DFT results

LAK predicts that AlNbTiC [P3̄m1, No. 164] (+1.5% biaxial strain in the (0001) plane) has a DOS near EF (about ±0.2 eV) of 0.303 states/eV per atom.
PW91 predicts that TiFeLa₂S₆ [Fm3̄m, No. 225] (remark: doubtful) has a DOS near EF (about ±0.2 eV) of 0.244 states/eV per atom.
WC predicts that a 2D slab of Ta₂Se₃S (remark: doubtful) has a DOS near EF (about ±0.2 eV) of 0.443 states/eV per atom.
GGA-PBEsol predicts that GaAgCaSb₂ [P3m1, No. 156] has a DOS near EF (about ±0.2 eV) of 0.285 states/eV per atom.
AM05 predicts that theta-tantalum nitride has a DOS near EF (about ±0.2 eV) of 0.036 states/eV per atom.
GGA-PBEsol predicts that NiFe₃B₄ [Imm2, No. 44] (+2.4% biaxial strain in the (010) plane, other dimensions held) has a DOS near EF (about ±0.2 eV) of 0.550 states/eV per atom, a spin polarization near EF of -56.53 %, a largest on-site spin moment of 1.470 μB, an E_strained − E_unstrained of 18.34 meV atom⁻¹ and an average in-plane normal stress (+ tensile, − compressive) of 14.98 GPa.
DFT-LDA predicts that HgGeO₃ [R32, No. 155] (remark: doubtful) has a DOS near EF (about ±0.2 eV) of 0.036 states/eV per atom.
AM05 predicts that WMoCo2 [Cmmm] has a DOS near EF (about ±0.2 eV) of 0.614 states/eV per atom and a Fermi-surface average of vF of 4.799 10⁵ m/s.
PW91 predicts that VTaN₂ [Imm2, No. 44] (remark: doubtful) has a DOS near EF (about ±0.2 eV) of 0.092 states/eV per atom.
GGA-PBEsol predicts that ThSi [P63/mmc] (started as wurtzite) has a DOS near EF (about ±0.2 eV) of 0.417 states/eV per atom, a Fermi-surface average of vF of 2.689 10⁵ m/s and an E − E(Pnma) of 625.0 meV atom⁻¹.
TPSS gives BiSnBr [P3m1, No. 156] (remark: doubtful) a DOS near EF (about ±0.2 eV) of 0.374 states/eV per atom.
r²SCAN gives PbCr [P6₃/mmc, No. 194] (on the lattice of CrSb) a DOS near EF (about ±0.2 eV) of 0.762 states/eV per atom, a Fermi-surface average of vF of 4.621 10⁵ m/s, a spin polarization near EF of -29.35 % and a largest on-site spin moment of 3.355 μB.
rSCAN predicts that B2 nitinol (at 7.5 GPa) has a DOS near EF (about ±0.2 eV) of 1.174 states/eV per atom and a Fermi-surface average of vF of 3.872 10⁵ m/s.
GGA-PBE predicts that CsCl-type lithium auride (+3.6% shear strain between [001] and [110]) has a DOS near EF (about ±0.2 eV) of 0.235 states/eV per atom, a Fermi-surface average of vF of 11.15 10⁵ m/s, an E_strained − E_unstrained of 2.419 meV atom⁻¹ and a shear component of the stress tensor of 1.426 GPa.
GGA-PBEsol predicts that TiNbO4 [Cmmm] (-2.25% uniaxial strain along [100], other dimensions held) has a DOS near EF (about ±0.2 eV) of 0.554 states/eV per atom, an E_strained − E_unstrained of 9.445 meV atom⁻¹ and a σ (uniaxial, tension positive) of -12.58 GPa.
WC predicts that MoVC2 [Pmma] (+1.5% biaxial strain in the (010) plane) has a DOS near EF (about ±0.2 eV) of 0.623 states/eV per atom.